Task: estimate the r2SCAN result for an O atom (bonded to 2 In, 1 Ga and 1 Zn; 3.81 Å from the defect) at interstitial H (charge -1; as a hydroxyl; nearest metals Ga at 2.4 Å, In at 2.5 Å, In at 2.6 Å, Ga at 2.9 Å and In at 3.1 Å) in In-Ga-Zn oxide (amorphous, 3:1:1 metal atomic ratio) (remark: not checked against measurements; a learned potential made the glass; it may ionize in a larger cell; metals trap two of the electrons, and in HSE06 such forms are almost never as stable as charge +1; includes a lasting rearrangement of the glass; without the cell's charged background, about 0.2 eV higher per unit of positive charge; with the core hole its sign may differ).
Answer: O 1s binding energy shift in the initial-state approximation, relative to the O mean in the pristine film 0.11 eV and initial-state O 1s core-level binding energy shift relative to the same atom in the defect-free structure 0.27 eV

Task: estimate the r2SCAN result for an O atom (bonded to 1 In and 2 Zn; 3.00 Å from the defect) at interstitial H (charge -1; as H on metal; nearest metals Zn at 1.8 Å, In at 1.9 Å, Zn at 2.3 Å, Zn at 2.9 Å and In at 3.5 Å) in amorphous In-Zn oxide (In:Zn = 2:1) (remark: not checked against measurements; a learned potential made the glass; usually not the lowest form at this charge; without the cell's charged background, about 0.2 eV higher per unit of positive charge; with the core hole its sign may differ).
Answer: O 1s binding energy shift in the initial-state approximation, relative to the O mean in the pristine film 0.09 eV and initial-state O 1s core-level binding energy shift relative to the same atom in the defect-free structure 0.07 eV

Q: What does r2SCAN give for an O atom (bonded to 2 Ga and 1 Zn; to 2 Ga and 2 Zn without the defect; 2.97 Å from the defect) at interstitial H (charge -1; as a hydroxyl; nearest metals Zn at 2.5 Å, Zn at 2.6 Å, Ga at 2.7 Å, Zn at 2.7 Å and Ga at 2.7 Å) in amorphous Ga-Zn-O with Ga:Zn = 1:2 (remark: not checked against measurements; a learned potential made the glass; metals trap two of the electrons, and in HSE06 such forms are almost never as stable as charge +1; includes a lasting rearrangement of the glass; without the cell's charged background, about 0.2 eV higher per unit of positive charge; with the core hole its sign may differ)?
A: The O 1s binding energy shift in the initial-state approximation, relative to the O mean in the pristine film is 0.26 eV and the initial-state O 1s core-level binding energy shift relative to the same atom in the defect-free structure is -0.07 eV.

Q: What does r2SCAN give for an O atom (bonded to 3 Ga; 2.33 Å from the defect) at an O vacancy holding two H (charge 0; as two H on metals; the missing O was bonded to 3 Ga; nearest metals Ga at 1.9 Å, Ga at 2.2 Å, Ga at 2.6 Å, Ga at 2.7 Å and Ga at 2.9 Å) in Ga2O3 in the amorphous state (remark: not checked against measurements; a learned potential made the glass; with the core hole its sign may differ)?
A: The O 1s binding energy shift in the initial-state approximation, relative to the O mean in the pristine film is 0.31 eV and the initial-state O 1s core-level binding energy shift relative to the same atom in the defect-free structure is 0.49 eV.